Simulation summary

According to HSE06, wz-Al₀.₆₇Sc₀.₃₃N:Mg,Si with 2.08% Mg and 2.08% Si as percentages of all cation sites (0 GPa, Al₃₀Sc₁₆SiMgN₄₈ quasirandom supercell, single configuration) (remark: this method missed its lab check) has a theoretical band gap (counting any defect levels) of 4.7 eV. At the r²SCAN on HSE06 geometries level, antisite boron on the nitrogen sublattice (BN) in BN (boron nitride) in F4̄3m (charge -1, spin 1/2, about C3v symmetry, nucleus: N with 4 B at 1.56 Å, 5.18 Å from the atom with the most spin, mean of 3 alike) shows a quadrupole coupling eQVzz/h of ¹⁴N of -0.03 MHz and a net spin on the atom (in its Voronoi cell) of 0.004 electrons. At the TASK on r²SCAN geometries level, bulk AlP (F-43m) in which 3.12% of the aluminum sites are occupied by tin (impurity density 7.6×10²⁰ cm⁻³) (periodically repeated neutral dopants, lattice constants fixed at the undoped r2SCAN values, no SOC) (remark: the same calculation in HSE06 missed its lab check) shows a theoretical change in the band gap on doping (between the host-like band edges) of -0.045 eV. At the ωB97X-D3(BJ) level, the gas-phase reaction TaH₂(CH₃)Cl₂ + H₂ → TaH₃Cl₂ + CH₄ shows a Ta-C distance (reacting bond in the first reactant) of 2.12 Å, a Ta-C Mayer bond order (reacting bond in the first reactant) of 1.11, a Hirshfeld charge on the Ta in the first reactant of 0.59 e, a H-H distance (reacting bond in the second reactant) of 0.76 Å and a H-H Mayer bond order (reacting bond in the second reactant) of 1.00. According to rev-vdW-DF2, Si₂H₆* → 2 SiH₃* on Si-precovered Mo(321) (5.4 Si/nm²) (simulation cell of 1.11 nm² in the surface plane) (remark: this method missed its lab check on clean surfaces' barriers; an adsorbed state may be short-lived; the barrier may be far too high, as the top wasn't joined to the reactant; no saddle, as the path falls straight to the products; further bonds break past the saddle) has an energy of the proposed path's top above the separately adsorbed products of 1.79 eV. At the RPBE on rescaled r²SCAN geometries level, a suspended 0.45 nm diameter [001]-oriented nanowire of TiSi₂ (titanium disilicide) in Cmcm (4-atom TiSi₃ repeat unit) (remark: partly reconstructed from the ideal cut) shows a largest atomic magnetic moment of 1.40 μB, a lowest atomic magnetic moment (negative if opposed to the largest) of -0.04 μB and a net sum of the atomic magnetic moments (per 4-atom cell) of 1.36 μB. According to transition-state theory with Eckart tunneling on PBE0-D3(BJ)//ωB97X-D3(BJ), the gas-phase ligand exchange SiBr4 + SiH(CH3)3 → SiHBr3 + SiBr(CH3)3 (remark: not checked against measurements) has a log10 of the rate constant in cm³ molecule⁻¹ s⁻¹ (100 °C, high-pressure limit) of -35.0, a log10 of the rate constant in cm³ molecule⁻¹ s⁻¹ (200 °C, high-pressure limit) of -30.7, a log10 of the rate constant in cm³ molecule⁻¹ s⁻¹ (300 °C, high-pressure limit) of -27.8 and a log10 of the rate constant in cm³ molecule⁻¹ s⁻¹ (400 °C, high-pressure limit) of -25.8. According to HSE06 on r²SCAN+rVV10 geometries, Janus monolayer SiGeS₂ of SnS type with Si–S in the top sublayer and Ge–S in the bottom sublayer (optimized from a polar starting geometry) (remark: not checked against measurements; another form is lower than the polar one) has an in-plane 2D polarization of 603 pC/m, an electrostatic potential step (vacuum above minus below) of -0.713 V and an effective charge of a metal atom over its polar displacement of 3.9 e. According to PBEsol, the band of the bend of OH bonded to Hf and Si (one mode per cell) at the reacting site after the step Ge-O-H* + Hf(NMe2)4 → Ge-O-Hf(NMe2)3* + HNMe2 (earlier: GeCl4 binds at O-H and loses Cl as HCl, then H2O replaces the grafted group's Cl with OH, releasing HCl (three times)) on α-cristobalite SiO₂(101) with a single-silanol density of 4.9 nm⁻² (lateral cell size 1.6 nm²) (remark: such values missed their lab check in r2SCAN+rVV10; the product may have lower forms) has a harmonic wavenumber of 951 cm-1. At the HSE06 on r²SCAN geometries level, an In atom (neighbours O at 2.02, 2.03, 2.12, 2.15 and 2.44 Å; nearest metal In at 3.17 Å; 4.7 Å from the defect) at an O vacancy holding one H (charge 0; as H on metal; the missing O was bonded to 2 In and 2 Zn; nearest metals Zn at 1.8 Å, In at 2.1 Å, Zn at 2.5 Å, In at 2.5 Å and Zn at 3.7 Å) in amorphous In-Ga-Zn oxide (In:Ga:Zn = 3:1:1) (remark: a learned potential made the glass; it may ionize in a larger cell; this form is never the stable one in HSE06) shows a net s spin on the atom (in its PAW sphere) of 0.004 electrons, a net p spin on the atom (in its PAW sphere) of 0.003 electrons and a net d spin on the atom (in its PAW sphere) of 0.001 electrons. At the r2SCAN level, the gallium-gallium pair (GaZr–GaZr) in m-zirconium(IV) oxide (q = -2) shows a Bader charge of O (one atom 1.1 Å from the defect's centre) of -1.30 e, a Bader charge of O (mean over 2 atoms 2.1 Å from the defect's centre) of -1.29 e, a Bader charge of O (one atom 2.4 Å from the defect's centre) of -1.30 e, a Bader charge of O (one atom 2.7 Å from the defect's centre) of -1.34 e, a Bader charge of Zr (one atom 2.9 Å from the defect's centre) of 2.65 e and a Bader charge of O (mean over 2 atoms 2.9 Å from the defect's centre) of -1.34 e. At the HSE06 level, an iridium-for-titanium substitution (IrTi) in rutile (titanium(IV) oxide) (charge 0, spin 1/2, about C2h symmetry, nucleus: Ir with 6 O at 1.96 to 2.02 Å, part of the defect and with the most spin) shows a net spin on the atom (in its Voronoi cell) of 0.666 electrons, a net s spin on the atom (in its PAW sphere) of 0.041 electrons, a net p spin on the atom (in its PAW sphere) of 0.004 electrons and a net d spin on the atom (in its PAW sphere) of 0.670 electrons.